Within PBEsol, NiHfGeSi (Pm, No. 6) is found to have a mean Hf-site bond distance (CN = 12) of 2.902 Å.